RPBE ΔSCF on r2SCAN+rVV10 geometries run on bare Rh(111), Ti atom (bonded to 4 O, and to Rh of the surface) of intact adsorbed Ti(OMe)4, coverage 1.01 per nm² (remark: not checked against measurements; less sure for a transition metal in a compound) finished: core-level Ti 2p3/2 binding-energy shift (relative to Ti bonded to 4 O in gaseous Ti(OMe)4, after adding the adsorbate-free surface's work function) = -2.08 eV
LDA + Kubo-Greenwood on PBEsol geometries run on TiSi in Pnma, randomly placed Si vacancies, 12.0 per 100 lattice sites, or 24% of the Si sites, begun with parallel moments, atoms at rest, averaged over directions, two spin channels in parallel (remark: spin mixing could raise it; may be somewhat high, as the method gives the perfect crystal a resistivity too; the host has few or slow carriers, so it may be off severalfold; the lattice partly rebuilt itself on relaxing; a cell changed shape, which a film might not allow; not fully relaxed; relaxed without spin) finished: residual resistivity = 178 μΩ cm, residual resistivity per defect concentration = 15 μΩ cm per % of sites
r2SCAN+rVV10 run on a free-standing (111) film of 2 cation layers cut from non-polar orthorhombic (Pbcn) Hf0.5Zr0.5O2, indexed on a 4.9 × 5.7 × 5.2 Å cell, Hf and Zr in alternate planes, bare (remark: not checked against measurements; it may have no barrier to the lower form; only metastable) finished: surface energy (mean of both faces) = 1.56 J/m², energy above the lowest structure found for this film = 68 meV per cation, magnitude of the difference between its faces' vacuum levels = 0.21 eV
HISS run on O vacancy near the amorphous La2O3/amorphous SiO2 interface, 1.2 Å into the amorphous SiO2 from interface 1, total charge 0, reaction: Si-Si + a free H atom → Si• + H-Si, or a bridge of H (remark: one path at one site in one model; not checked against measurements) finished: energy of the initial state relative to the neutral site alone and a free H atom = -0.02 eV, energy of the transition state relative to the neutral site alone and a free H atom = 0.05 eV, energy of the final state relative to the neutral site alone and a free H atom = -1.29 eV
RPBE//rev-vdW-DF2 run on the reaction Mo(CH2CHCH2)Cp(CO)2* → MoCp(CO)2* + CH2CHCH2* on Mo(321) precovered with 6.6 CO per nm², 1.67 nm² cell (remark: an adsorbate's ring lies on the surface, and has nearly left its metal; the barrier may be far too high, as the path may not begin at the reactant's lowest pose; the saddle is mainly another motion than the bond's breaking) finished: activation barrier from the adsorbed reactant = 0.52 eV
r²SCAN run on non-crystalline Ga-Zn oxide of metal composition Ga:Zn = 2:1, Ga atom (bonded to 4 O at 1.83 to 1.86 Å), defect-free, melt-quenched sample 6 (remark: such values missed their lab check; a learned potential made the glass) finished: quadrupole coupling C_Q of ⁷¹Ga = 18.1 MHz, field-gradient asymmetry η = 0.45
optB88-vdW//rev-vdW-DF2 run on reaction Ru(C6H6)(chd)* → Ru(cyclo[CH2CHCHCHCHCH])(C6H6)* + H* on Ru(10-15) precovered with 1.2 chd per nm², 1.69 nm² cell, chd: 1,3-cyclohexadiene (remark: the same calculation in rev-vdW-DF2 missed its lab check on clean surfaces' barriers; DFT didn't follow the whole path; the clean surface's value is doubtful) finished: energy of the transition state less that on the clean surface, both relative to the gas = 0.63 eV
r²SCAN run on Si dangling bond (backed by one Ge, one O and one Si) with added NH2 near the interface of HfO2/SiO2 on Si0.5Ge0.5(001) strained to Si, Si0.5Ge0.5 side, 0.6 Å from interface 1, i.e. the upper (001) face of Si0.5Ge0.5 meeting SiO2 (remark: one site in one model; this method missed its lab check) finished: N-H bond length (charge state 0) = 1.009 Å, harmonic N-H stretch wavenumber (charge state 0) = 3572 cm-1, anharmonic N-H stretch wavenumber (charge state 0) = 3424 cm-1, harmonic N-D stretch wavenumber (charge state 0) = 2610 cm-1, anharmonic N-D stretch wavenumber (charge state 0) = 2531 cm-1
r²SCAN run on zinc-blende GaAs in F-43m, As on Ga's site next to a vacancy of Ga, net spin 1 μB at charge 0 and 0 μB at charge -1 (remark: depends on the cell's size; such energies were too low in their lab check) finished: vertical emission energy if radiative (electron capture at charge 0) = 0.67 eV, vertical photoionization energy (electron release from charge -1) = 0.83 eV, vertical emission energy if radiative (hole capture at charge -1) = 0.12 eV, vertical photoionization energy (hole release from charge 0) = 0.29 eV
r2SCAN+rVV10 run on vacuum-separated HfO2 (010) slab containing 6 cation planes and constructed from the antipolar orthorhombic structure (space group Pbca), planes indexed using lattice constants 10.0, 5.2, 5.0 Å, surface oxygen replaced by NH, 2 on each face of the 50 Å² cell (remark: not checked against measurements; sensitive to the arrangement of H) finished: magnitude of the difference between its faces' vacuum levels = 0.00 eV
r²SCAN run on Al3Zr (zirconium trialuminide) in I4/mmm, No. 139, unsupported nanowire of diameter 0.81 nm with its axis along [100], made, D0₂₃ structure, repeat unit Al9Zr3 (12 atoms), 300 K, transport along the nanowire axis (remark: not checked against measurements; magnetic here, unlike the bulk, perhaps spuriously; functionals differ widely on its moments; its moments gain little, and may vanish with more k-points) finished: ballistic conductance = 3.55 G₀, ballistic conductance per cross-sectional area = 0.533 ×10¹⁵ S/m², ratio to the bulk's ballistic conductance per area = 1.22, ratio to the bulk's conductivity (at the same constant relaxation time) = 0.468, share of the ballistic conductance in the majority spin channel = 31 %
r2SCAN+rVV10//rev-vdW-DF2 run on HCl on the Al-terminated (110) surface of Al3Ti precovered with 11.4 Cl/nm², supercell area of 1.4 nm² (remark: the same calculation in rev-vdW-DF2 missed its lab check on clean surfaces; the surface itself rearranges; the layer rearranges into a lower form than its reference; an adsorbed state may be short-lived; the layer has a lower arrangement that the search missed; may include a further rebuilding of the surface) finished: adsorption energy (negative if bound) = -0.27 eV, change in adsorption energy from the clean surface (positive if weaker) = -0.03 eV
harmonic transition-state theory on optB88-vdW//rev-vdW-DF2 run on the reaction Al(N(CH3)2)3* → Al(N(CH3)2)2* + N(CH3)2* on Al/Ru-terminated RuAl(110) (remark: the same calculation in rev-vdW-DF2 missed its lab check on barriers) finished: log10 of the forward rate constant in s⁻¹ (200 °C) = 7.2, log10 of the forward rate constant in s⁻¹ (300 °C) = 8.3, log10 of the forward rate constant in s⁻¹ (400 °C) = 9.1, log10 of the backward rate constant in s⁻¹ (300 °C, per site at unit coverages) = 10.4, log10 of the reaction probability per collision from the gas (300 °C) = 0.0
r2SCAN+rVV10 run on Ta3N5 glass, one N2 molecule, most stable site in a single supercell, center 1.84 Å from the nearest unperturbed host atom, shortest guest–host distance d(N–N) = 2.31 Å, static (remark: a learned potential made the glass; bonds of the glass change; for the intact gas, which may also react with the glass) finished: harmonic wavenumber of the guest with the glass held still (highest mode) = 2420 cm-1, harmonic wavenumber of the guest with the glass held still (2nd highest mode) = 350 cm-1, harmonic wavenumber of the guest with the glass held still (3rd highest mode) = 290 cm-1, harmonic wavenumber of the guest with the glass held still (4th highest mode) = 250 cm-1, harmonic wavenumber of the guest with the glass held still (5th highest mode) = 200 cm-1, harmonic wavenumber of the guest with the glass held still (6th highest mode) = 120 cm-1
harmonic transition-state theory on optB88-vdW//rev-vdW-DF2 run on SiICH3(ads) → SiCH3(ads) + I(ads) on tetragonal MoSi2(110) (Mo/Si termination) (remark: the same calculation in rev-vdW-DF2 missed its lab check on barriers; the saddle has no imaginary mode on a rigid slab) finished: log10 of the forward rate constant in s⁻¹ (200 °C) = 12.4, log10 of the forward rate constant in s⁻¹ (300 °C) = 12.5, log10 of the forward rate constant in s⁻¹ (400 °C) = 12.5, log10 of the backward rate constant in s⁻¹ (300 °C, per site at unit coverages) = 7.8
G0W0@ωB97X-D3(BJ)//ωB97X-D3(BJ) run on gaseous MoOCl(NEtMe), name: chloro(ethylmethylamido)oxomolybdenum (remark: not checked against measurements; a ground state's spin is unsure) finished: binding energy of occupied level 25 (counted from the highest, with levels of like energy grouped) = 27.6 eV, binding energy of occupied level 26 (counted from the highest, with levels of like energy grouped) = 28.2 eV
r²SCAN run on non-crystalline In-Zn oxide of metal composition In:Zn = 1:3, In atom (neighbours O at 2.11, 2.11, 2.16, 2.20, 2.31 and 2.55 Å; nearest metal Zn at 3.01 Å), defect-free, melt-quenched sample 7 (remark: not checked against measurements; a learned potential made the glass) finished: initial-state In 1s binding-energy shift (relative to its element's mean in the defect-free film) = 0.43 eV
HSE06 on r2SCAN geometries run on amorphous In-Ga-Zn oxide (In:Ga:Zn = 1:4:1), Ga atom (bonded to 5 O; to 4 O without the defect; 3.18 Å from the defect) at an O vacancy (charge +2; the missing O was bonded to 3 Ga; nearest metals Ga at 2.4 Å, Ga at 2.8 Å, Ga at 2.9 Å, Ga at 3.2 Å and Ga at 3.3 Å) (remark: such values missed their lab check; a learned potential made the glass; includes a lasting rearrangement of the glass) finished: quadrupole coupling C_Q of ⁷¹Ga = 17.4 MHz
r2SCAN ΔSCF on r2SCAN+rVV10 geometries run on hydroxylated monoclinic ZrO2(-111), with 4.5 bridging OH per nm², N atom (bonded to N and C) of intact adsorbed benzotriazole, coverage 0.75 per nm² (remark: its lab check passed, but had no case like this; at best metastable, as a reacted form is lower; a bond of the surface opens) finished: core-level N 1s binding energy (from the vacuum level of the adsorbate-free surface, calibrated to one measured line) = 404.42 eV
rev-vdW-DF2 run on reaction CHCHC* → CHC* + CH* on Al/Cu-terminated η2-CuAl(001) (axes b < c < a) (remark: this method missed its lab check; the surface itself rearranges; a much lower path may exist) finished: activation barrier from the adsorbed reactant = 1.60 eV
rev-vdW-DF2 run on RhF4_ad on the RhAl(110) facet terminated by both Al and Rh and already bearing C adatoms at an areal density of 7.9 nm⁻², supercell area of 1.01 nm² (remark: the surface itself rearranges; the layer rearranges into a lower form than its reference; the layer has a lower arrangement that the search missed; may include a further rebuilding of the surface; the layer is metastable) finished: net Bader charge on the adsorbate = -2.44 e, work function change on adsorption = 0.46 eV, highest harmonic wavenumber of the adsorbate = 486 cm-1
r2SCAN molecular dynamics run on rearranged form of bare β-Si3N4(0001), one impact of a neutral 5 eV O atom, incident along the normal, aimed at a point 0.1 Å from the highest Si atom, on a line that passes 0.10 Å from Si 0.6 Å below the top and 1.66 Å from N at the top, slab at 0 K, depths below the host's highest atom, negative above it (remark: one trajectory, not a mean) finished: distance from the projectile to its nearest atom (at 54.3 fs) = 1.65 Å, distance from the projectile to its nearest atom (at 71.3 fs) = 1.49 Å, distance from the projectile to its nearest atom (at 102.8 fs) = 1.54 Å, distance from the projectile to its nearest atom (at 124.3 fs) = 1.63 Å, distance from the projectile to its nearest atom (at 186.3 fs) = 1.54 Å, distance from the projectile to its nearest atom (at 228.4 fs) = 1.38 Å
ωB97M-V/SMD//B3LYP-D4 run on reaction of the HF2⁻ anion with Hf(OH)3–OHf(OH)3 (model compound for HfO2) that cleaves the Hf–O linkage in water, 3 additional explicit waters, etchant concentration 1 mol/L, via initial coordination of the entering group to the metal (remark: this method missed its lab check; the change with temperature is unreliable; the metal has fewer neighbors than in many solids, so may react far more easily than its film; the metal may hold too few waters; ωB97M-V's barriers on metals are below measured ones; forms with a further bridge, which can be much lower, were left out) finished: Gibbs energy barrier at 80 °C (largest rise from the reactants or any minimum reached first) = 60.4 kJ/mol, log10 of the Eyring rate per bond in s⁻¹ (80 °C, 1 mol/L of etchant) = 3.9
r2SCAN molecular dynamics run on Si(100)-(2×1) with H-saturated dimers (1 H on each dimer Si), recoil ejection of H from the surface, 4.711 eV recoil of the topmost H atom (1 H-Si bond to the surface) at 50° to the outward normal, random open azimuth, 1.18 nm² supercell, 0 K, one trajectory finished: gain in potential energy (at 3.23 fs) = 1.68 eV, gain in potential energy (at 8.68 fs) = 3.20 eV, gain in potential energy (at 17.24 fs) = 3.46 eV, gain in potential energy (at 28.52 fs) = 3.52 eV, gain in potential energy (at 41.24 fs) = 3.53 eV, gain in potential energy (at 55.23 fs) = 3.53 eV
PBEsol on r2SCAN geometries run on Sb substituting for Ta in amorphous Ta75Si25, mean of the per-site values (remark: not checked against measurements; a learned potential made the glass) finished: substitution energy (against bulk Sb and bulk Ta) = 1.20 eV
LAK on r2SCAN+rVV10 geometries run on 2H-WSe2:Zr (P63/mmc, [Zr] = 6.7×10²⁰ cm⁻³, 4.17% of W sites), bulk layered structure, periodically repeated neutral impurities, r2SCAN+rVV10 lattice of the pure host, spin-orbit coupling not included (remark: the same calculation in HSE06 missed its lab check) finished: optical effective mass along c (undoped host with as many holes in rigid bands) = 1.21 m_e, optical effective mass perpendicular to c (undoped host with as many holes in rigid bands) = 0.726 m_e
PBEsol on r2SCAN geometries run on Ni2Al3 in P-3m1, K migration by the vacancy mechanism, on Al's site, paired with a vacancy of Al (remark: not checked against measurements; the host rearranges differently round the pair and the lone vacancy) finished: solute-vacancy binding energy (positive if they attract) = 3.45 eV
PBEsol run on amorphous InGaZnO4 slab bearing 6.9 OH per square nanometer of surface, band of the symmetric C-H stretch of CH2 bonded to C and Zn (one mode per cell) at the reacting site after the step O-H* + ZnEt2 → O-ZnEt* + C2H6, 1.2 nm² surface cell (remark: one small patch, and a learned potential made the glass; the product may have lower forms) finished: mean length of the stretching bonds = 1.105 Å
r²SCAN run on polar orthorhombic (Pca21) HfO2 with Ag on 6.25% of the cation sites and compensating vacancies on 4.69% of the O sites, stress-free, one quasi-random Hf30Ag2O61 cell, uniform polarization reversal through the tetragonal structure (remark: the same calculation in r2SCAN+rVV10 missed its lab check; the tetragonal structure is no minimum here, so the path may pass by others; real films switch at far lower fields) finished: intrinsic coercive field from the path's steepest slope (forward) = 10.9 MV/cm, intrinsic coercive field from the path's steepest slope (backward) = 5.3 MV/cm
r²SCAN run on amorphous 3:2:1 indium-gallium-zinc oxide, H atom (of a hydroxyl; nearest O at 0.982 and 1.95 Å; its O has In at 2.11 Å (which has 5 O), Ga at 2.15 Å (5 O), In at 2.33 Å (6 O)) at interstitial H (charge -1; as a hydroxyl; nearest metals Ga at 2.4 Å, Ga at 2.5 Å, In at 2.6 Å, In at 2.9 Å and Ga at 3.3 Å) (remark: such values missed their lab check, which had only other elements; a learned potential made the glass; metals trap two of the electrons, and in HSE06 such forms are almost never as stable as charge +1) finished: quadrupole coupling C_Q of ²H = 0.242 MHz, field-gradient asymmetry η = 0.03
PBEsol run on Fe in Im-3m, cleavage through a sheet of Sn on Fe sites in the (100) plane, 3.22 Sn per nm² or 1 per 4 primitive cells of the plane, neutral cell, cut between atomic planes 1.39 Å apart (remark: not checked against measurements) finished: relaxed work of separation (both faces together) = 4.82 J/m²
r²SCAN run on O vacancy with added H and F near the interface of HfO2/SiO2 on Si0.75Ge0.25(001) strained to Si, within the amorphous SiO2 network, 0.1 Å beyond interface 1, where the upper (001) surface of Si0.75Ge0.25 joins it (remark: one site in one model; not checked against measurements) finished: binding energy (positive if bound) relative to a free H atom and a free F atom (charge 0 before and after) = 7.40 eV, binding energy (positive if bound) relative to a free H atom and a free F atom (Fermi level at the VBM of Si0.75Ge0.25) = 7.40 eV, binding energy (positive if bound) relative to a free H atom and a free F atom (Fermi level at mid-gap of Si0.75Ge0.25) = 7.40 eV, binding energy (positive if bound) relative to a free H atom and a free F atom (Fermi level at the CBM of Si0.75Ge0.25) = 7.40 eV